formula, system, theory, remark, vertical IE [eV], adiabatic IE [eV], E(neutral) − E(anion) with both at the neutral equilibrium geometry [eV], AEA [eV], anion VDE [eV]
gaseous TaCl4(dmae), name: tetrachloro(2-dimethylaminoethoxo)tantalum, r2SCAN-D4//ωB97X-D3(BJ), not checked against measurements, 9.47, 9.14, 1.36, 1.69, 1.93